Simulation summary

Sc3GaN2 in P63/mmc / TM / electronic DOS in a window of about ±0.4 eV centered on the Fermi energy 0.306 states/eV per atom
NbVReMoB4 in Amm2, no. 38, biaxially strained by +1% in the (100) plane / LAK / electronic DOS in a window of about ±0.4 eV centered on the Fermi energy 0.412 states/eV per atom
Sr6LiMgIn4 in C2/m, no. 12, -1.5% uniaxial strain parallel to [100] / DFT (PBEsol) / electronic DOS in a window of about ±0.4 eV centered on the Fermi energy 0.711 states/eV per atom
Cr3S4 in R-3, no. 148 / DFT-LDA / electronic DOS in a window of about ±0.4 eV centered on the Fermi energy 0.697 states/eV per atom
CoPb2 in Fddd, no. 70 / r2SCAN meta-GGA / electronic DOS in a window of about ±0.4 eV centered on the Fermi energy 0.608 states/eV per atom / DOS spin polarization near EF -36.16 % / maximum spin magnetic moment on a single atom 1.532 Bohr magnetons
Ir2Pt5Ge3Si5 in R3m / r2SCAN meta-GGA / electronic DOS in a window of about ±0.4 eV centered on the Fermi energy 0.410 states/eV per atom
HfSnSe2Te2 in Pm, no. 6, biaxially strained by -3% in the (001) plane / r2SCAN+D3(BJ) / electronic DOS in a window of about ±0.4 eV centered on the Fermi energy 0.238 states/eV per atom / ΔE vs. the undeformed cell 18.80 meV/atom / average in-plane normal stress (+ tensile, − compressive) -3.571 GPa
Ni7PtSn8 in P-3m1, no. 164, -1.5% uniaxial strain parallel to [1-100] / SOGGA / electronic DOS in a window of about ±0.4 eV centered on the Fermi energy 0.467 states/eV per atom
Zr3Co3Zn2Hg in Ama2, no. 40, Pm configuration, 67% heteroatomic pairs / DFT (PBEsol) / electronic DOS in a window of about ±0.4 eV centered on the Fermi energy 0.845 states/eV per atom / DOS spin polarization near EF -2.88 % / maximum spin magnetic moment on a single atom 0.387 Bohr magnetons / E − E(Amm2 order, 33% unlike pairs) 15.70 meV/atom
MgIr2C6 in Cmmm, no. 65 / r2SCAN meta-GGA / electronic DOS in a window of about ±0.4 eV centered on the Fermi energy 0.525 states/eV per atom
Y2Cu4Sb5 in I4/mmm, no. 139 / HSE06 hybrid DFT / electronic DOS in a window of about ±0.4 eV centered on the Fermi energy 0.255 states/eV per atom
Mn6Pd5Ni in Immm, no. 71 / DFT (PBEsol) (remark: not the ground state) / electronic DOS in a window of about ±0.4 eV centered on the Fermi energy 0.580 states/eV per atom / DOS spin polarization near EF -40.68 % / maximum spin magnetic moment on a single atom 3.866 Bohr magnetons
CdCu7O8 in P3m1, no. 156, biaxially strained by -0.5% in the (0001) plane / DFT (PBEsol) / electronic DOS in a window of about ±0.4 eV centered on the Fermi energy 1.020 states/eV per atom / ΔE vs. the undeformed cell 0.257 meV/atom / average in-plane normal stress (+ tensile, − compressive) -0.695 GPa
NiIn in Cmmm, no. 65, at p = 9 GPa / r2SCAN meta-GGA / electronic DOS in a window of about ±0.4 eV centered on the Fermi energy 0.429 states/eV per atom
MnWB in P4/mbm, no. 127 / DFT (PBEsol) / electronic DOS in a window of about ±0.4 eV centered on the Fermi energy 0.808 states/eV per atom / DOS spin polarization near EF 6.07 % / G_VRH 169.9 GPa / VRH-averaged elastic modulus E 430.0 GPa / C11 506.4 GPa / C12 213.4 GPa
NbWFe2Co8 in P-4m2, no. 115, biaxially strained by +2.25% in the (100) plane / N12 / electronic DOS in a window of about ±0.4 eV centered on the Fermi energy 1.423 states/eV per atom / DOS spin polarization near EF -50.98 % / maximum spin magnetic moment on a single atom 2.545 Bohr magnetons